Crystal; Space group; System; Theory; Remark; Result
EtOH adsorbed on bare C54-TiSi2(001); -; coverage 0.64 per nm², intact; r²SCAN+rVV10; "the thin slab distorts; the surface is metastable, as it has a lower form"; "closest bonding distance of adsorbate O to surface Ti 2.13 Å; largest change in C–O bond distance upon adsorption 0.023 Å"
Cl substituting for Al at the Σ3 (111)[1-10] symmetric tilt grain boundary in CsCl-type IrAl; -; one solute atom per 0.62 nm²; RPBE; not checked against measurements; impurity segregation energy at the most favourable site with respect to a substitutional lattice site in bulk IrAl (negative = exothermic) -1.66 eV
bare (110) face of tungsten; -; "reaction WCl5 → WCl4* + Cl* at a full inhibitor layer of (dimethylamino)trimethylsilane (bound by SiMe3(NMe2) → SiC5H14N* + ½ H2; 2.0 per nm²), 1.48 nm² slab cell, gas phase at 10 Pa"; transition-state theory on rev-vdW-DF2//r²SCAN+rVV10; "not checked against measurements; from a constrained structure, not a true saddle; other bonds change too; the inhibitors move aside, over an unknown barrier; with estimated vibrations"; log10(k_−1/s⁻¹) for the reverse step at 400 °C 9.2
the gas-phase dissociative electron attachment e⁻ + 1-C4F8 → C2F5⁻ + C2F3; -; parent molecule: octafluoro-1-butene; B2GP-PLYP-D3(BJ)//ωB97X-D3(BJ); not checked against measurements; thermodynamic threshold (T = 0 K) 2.71 eV
tetragonal yttrium dicarbide; -; monocrystalline with (110) top facet, current flow in the plane of that facet and normal to [1-11], zero surface specularity; r²SCAN + a Boltzmann size-effect model; "not checked against measurements; its bulk resistivity comes from a calculation that missed its lab check"; "resistivity of a 5 nm wide square wire at 295 K 34.2 μΩ·cm; resistivity of a 10 nm wide square wire at 295 K 24.1 μΩ·cm; resistivity of a 20 nm wide square wire at 295 K 19.0 μΩ·cm"
short-circuited TiN(111)/Hf0.5Zr0.5O2(001)/TiN(111) capacitor with a polar Pca2_1 film and Ti-terminated electrodes; -; 8 cation planes thick, ordered alloy, rock-salt TiN strained to fit the film, abrupt single-domain model, polarization counted from cubic fluorite, polarized from bottom to top, with one O vacancy between cation planes 5 and 6 from the bottom, on a site that is fourfold in the bulk, one per 79 Å², neutral cell, planes counted from the interface that the polarization points away from; r²SCAN+rVV10; "not checked against measurements; the film became distorted at an interface"; "Fermi-level density of states of cation layer 7 0.063 per eV per cation; Fermi-level density of states of cation layer 8 0.33 per eV per cation"
a-InGaZnO4 (low density, 4.75 g/cc); -; "Ga atom (bonded to 4 O; 3.64 Å from the defect) at an O vacancy holding two H (charge 0; as two H on metals; the missing O was bonded to 1 Ga and 2 Zn; nearest metals Ga at 1.8 Å, Zn at 2.0 Å, Zn at 2.8 Å, In at 2.9 Å and Ga at 3.7 Å)"; DFT (r2SCAN); "not checked against measurements; a learned potential made the glass; with the core hole its sign may differ"; "initial-state chemical shift of the Ga 1s binding energy from its mean in the defect-free film -0.73 eV; ΔE_B(Ga 1s, initial state) with respect to the same site in the defect-free cell -0.20 eV"
model native oxide of W: a-WO3, 4.1 OH nm⁻²; -; reaction O-H* + HfCp2Me2 → O-Hf(C5H5)2Me* + CH4 (HfCp2Me2 = bis(cyclopentadienyl)dimethylhafnium), slab cell with a surface area of 1.46 nm²; optB88-vdW//r²SCAN+rVV10; "r2SCAN+rVV10 missed its lab check on barriers; a lower path may exist; one patch of a glass that a learned potential made"; "E_a from the adsorbed state 0.18 eV; ΔE_TS (vs. separated reactants) -0.93 eV"
cubic RuSi (ruthenium monosilicide); Pm-3m; hydrogen interstitial (H_i); PBEsol + defect scattering theory; "not checked against measurements; may not be converged with the cell's size"; residual resistivity increase per at.% of defects, dilute limit 1.33 μΩ cm per at.%
wz-AlN:Zn,Hf with 8.33% Zn and 8.33% Hf as percentages of all cation sites; -; (0001) thin film under +1% biaxial strain, one quasirandom Al40Zn4Hf4N48 supercell; r²SCAN+rVV10; this method missed its lab check; piezoelectric coupling coefficient k_t^2 11.3 %
hydroxylated monoclinic HfO2(001) with 7.6×10¹⁴ cm⁻² bridging OH groups; -; "reaction O-Hf(NMe2)3* + H2O → O-Hf(NMe2)2(OH)* + HNMe2 (co-reactant's ligand exchange; following O-H* + Hf(NMe2)4 → O-Hf(NMe2)3* + HNMe2; the grafted Hf is bonded to two O and one OH of the surface), lateral cell area of 1.06 nm²"; rev-vdW-DF2//r²SCAN+rVV10; not checked against measurements; "E_ads before reaction (negative = bound) -0.85 eV; reaction energy ΔE, separated reactants → separated products -0.34 eV; ΔE_rxn from the separated reactants to the separated products, at the most favourable site found -0.98 eV; reaction energy from separated reactants to adsorbed products, before desorption -1.03 eV; desorption energy of the gaseous product 0.68 eV"
F in place of one N atom 2.1 Å below the TiN(100) surface; -; -; rev-vdW-DF2; magnetic, but relaxed without spin; "F height above the topmost atoms of the clean surface -2.27 Å; off-site relaxation distance of fluorine 0.13 Å; F–Ti nearest-neighbour distance 2.20 Å; net Bader charge of F -0.89 e; maximal displacement magnitude among host atoms 0.43 Å"